cubic gold dialuminide (space group Fm3̄m), phosphorus trapped by the aluminum vacancy, P coordination: 4 Au + 6 Al, incl. E_f of the Al vacancy, μ_P from P2(g), μ_Al from elemental Al
functional: PBEsol on rescaled r2SCAN geometries
remark: not checked against measurements
E_sol (no ZPE): 0.06 eV
solution energy with zero-point vibrational energy (ZPVE) evaluated at the r2SCAN level: 0.08 eV

tetragonal Ta₄N₃ (space group I4/mmm), Ir_Ta center, NaCl-type lattice with ordered vacancies, most favourable of the nonequivalent sites
functional: DFT-r2SCAN
remark: not checked against measurements; the ideal crystal is unstable in this method
Ir impurity formation energy, referenced to bulk Ir and bulk Ta: 2.58 eV

tetragonal TiTaN₂ (space group I4₁/amd), Bi_Ti center, atomically ordered alloy
functional: DFT-r2SCAN
remark: not checked against measurements
Bi impurity formation energy, referenced to bulk Bi and bulk Ti: 8.97 eV

trigonal tungsten hemicarbide (space group P3̄1m), oxygen trapped by the carbon vacancy, lowest-energy C site, O coordinated by 4 W and 2 C, vacancy formation energy included, O referenced to O₂ gas and C to the pure element
functional: RPBE on rescaled r2SCAN geometries
remark: not checked against measurements
E_sol (no ZPE): -0.47 eV
solution energy with zero-point vibrational energy (ZPVE) evaluated at the r2SCAN level: -0.40 eV

isolated Co atom dissolved in a-SiO₂ (OH:Si = 1:6), charge state q = +2, electron chemical potential at midgap, average over the cells' most stable sites
functional: HSE06 on r2SCAN geometries
remark: not checked against measurements; the glass is a bond-switching model
solution energy with a gas-phase Co atom as reference: -1.88 eV

orthorhombic nickel monosilicide (space group Pnma), Cd_Ni center
functional: PBEsol on r2SCAN geometries
remark: not checked against measurements
Cd impurity formation energy, referenced to bulk Cd and bulk Ni: 3.51 eV

orthorhombic rhodium monosilicide (space group Pnma), Cuᵢ center
functional: DFT-r2SCAN
remark: not checked against measurements
Cu defect formation energy (reference: elemental bulk Cu): 1.94 eV

orthorhombic titanium monosilicide (space group Pnma), Ge_Si center, Δμi ≤ 0 and vacancy E_f ≥ 0 as the only bounds on the rich limits, no limits from other compounds
functional: RPBE on r2SCAN geometries
remark: not checked against measurements
solution energy of Ge under Ti-rich conditions, relative to bulk Ge: -1.03 eV
solution energy of Ge under Si-rich conditions, relative to bulk Ge: 0.45 eV

cubic trinickel silicide (space group Pm3̄m), Heᵢ center, He dissolved from He gas into its most stable position, adjacent to 3 Ni and 1 Si
functional: RPBE on rescaled r2SCAN geometries
remark: not checked against measurements
E_sol (no ZPE): 5.04 eV
solution energy with zero-point vibrational energy (ZPVE) evaluated at the r2SCAN level: 5.14 eV

MoSi2 (space group I4/mmm), In on Si's site
functional: RPBE on r2SCAN geometries
remark: not checked against measurements; may not be converged with the cell's size
In impurity formation energy, referenced to bulk In and bulk Si: 2.36 eV

amorphous Si₃N₄ with one added W atom, charge state q = +3, electron chemical potential at midgap, average over the cells' most stable sites
functional: PBEsol on r2SCAN geometries
remark: not checked against measurements; a learned potential made the glass; the guest binds to a flaw of the glass in some cells; the glass settled further in some cells
formation energy in the W-rich limit (bulk W reference): 4.72 eV
solution energy with a gas-phase W atom as reference: -4.42 eV

hexagonal hafnium metal (space group P6₃/mmc), Ag_Hf center
functional: DFT-r2SCAN
remark: not checked against measurements
Ag defect formation energy (reference: elemental bulk Ag): 0.44 eV

amorphous Ru₇₂B₂₈ with one added Be atom, relaxed from the largest voids, site-averaged
functional: PBEsol on r2SCAN geometries
remark: not checked against measurements; a learned potential made the glass
formation energy in the Be-rich limit (bulk Be reference): -0.65 eV
E_sol at the TS of the minimum-barrier hop (vs. bulk Be): 0.70 eV

hexagonal Ti₂AlN (space group P6₃/mmc), Ag_Ti center
functional: DFT-r2SCAN
remark: not checked against measurements
Ag impurity formation energy, referenced to bulk Ag and bulk Ti: 3.39 eV

hexagonal molybdenum monophosphide (space group P6̄m2), Mo-site vanadium
functional: DFT-r2SCAN
remark: not checked against measurements
V impurity formation energy, referenced to bulk V and bulk Mo: -0.34 eV

cubic platinum dialuminide (space group Fm3̄m), Mn_Pt center, Δμi ≤ 0 and vacancy E_f ≥ 0 as the only bounds on the rich limits, no limits from other compounds
functional: DFT-r2SCAN
remark: not checked against measurements
solution energy of Mn under Pt-rich conditions, relative to bulk Mn: 3.43 eV
solution energy of Mn under Al-rich conditions, relative to bulk Mn: 0.53 eV

isolated Rh atom dissolved in a-SiO₂ (OH:Si = 1:6), q = 0, average of the lowest-energy sites of the cells
functional: DFT-r2SCAN
remark: not checked against measurements; the glass is a bond-switching model
formation energy in the Rh-rich limit (bulk Rh reference): 3.20 eV
solution energy with a gas-phase Rh atom as reference: -2.20 eV

trigonal ditantalum carbide (space group P3̄m1), Pd_C center, Δμi ≤ 0 and vacancy E_f ≥ 0 as the only bounds on the rich limits, no limits from other compounds
functional: optB86b-vdW on r2SCAN geometries
remark: not checked against measurements
solution energy of Pd under Ta-rich conditions, relative to bulk Pd: 4.77 eV
solution energy of Pd under C-rich conditions, relative to bulk Pd: 6.76 eV

tetragonal ditungsten nitride (space group I4₁/amd), Sc_W center
functional: optB86b-vdW on r2SCAN geometries
remark: not checked against measurements; the host's order may not be its lowest
Sc impurity formation energy, referenced to bulk Sc and bulk W: -2.68 eV

hexagonal vanadium(III) nitride (space group P6̄m2), one Cl atom captured by the V monovacancy, Cl coordination: 6 N + 3 V, incl. E_f of the V vacancy, μ_Cl from Cl₂(g), μ_V from elemental V
functional: PBEsol on rescaled r2SCAN geometries
remark: not checked against measurements
E_sol (no ZPE): 9.03 eV
solution energy with zero-point vibrational energy (ZPVE) evaluated at the r2SCAN level: 9.06 eV

an extra Ni atom in amorphous SiOₓ with x = 1.75, charge +2, Fermi level at mid-gap, mean over cells' lowest sites
functional: r2SCAN+rVV10 on r2SCAN geometries
remark: not checked against measurements; the glass is a bond-switching model
formation energy in the Ni-rich limit (bulk Ni reference): 5.33 eV
solution energy with a gas-phase Ni atom as reference: 0.49 eV

hexagonal tantalum(III) nitride (space group P6̄m2), bromine trapped by the nitrogen vacancy, Br coordination: 6 Ta + 8 N, incl. E_f of the N vacancy, μ_Br from Br₂(g), μ_N from elemental N
functional: DFT-r2SCAN
remark: not checked against measurements
E_sol (no ZPE): 8.37 eV
E_sol (with ZPE): 8.43 eV

NiSi2 (space group Fm-3m), interstitial Os
functional: optB86b-vdW on r2SCAN geometries
remark: not checked against measurements; it pushes an atom of Ni off its site
Os defect formation energy (reference: elemental bulk Os): 0.74 eV

cubic hafnium(IV) carbide (space group Fm3̄m), Co_C center, Δμi ≤ 0 and vacancy E_f ≥ 0 as the only bounds on the rich limits, no limits from other compounds
functional: DFT-r2SCAN
remark: not checked against measurements
solution energy of Co under Hf-rich conditions, relative to bulk Co: 3.64 eV
solution energy of Co under C-rich conditions, relative to bulk Co: 5.08 eV